DFT results

crystal	system	theory	remark	result
Ge	complex of a substitutional C dopant and F in an interstitial position, at the experimental lattice constants, -1 charge state, C_2v symmetry	DFT (PBEsol)	the cell may be too small	average C–Ge bond length (4 bonds of the defect C, 64-site supercell, single k-point) 2.101 Å; average F–Ge bond length (2 bonds of the defect F, 64-site supercell, single k-point) 2.163 Å
zinc blende Si₀.₅Ge₀.₅	complex of C on the Si site and a Si vacancy defect, ordered alloy host, Cs-symmetric defect with charge +1	r2SCAN meta-GGA	the cell may be too small; may depend on the cell's size and k-points	average distance between the defect C atom and 4 neighboring Ge atoms 2.099 Å; total magnetic moment (spin contribution) 1 μ_B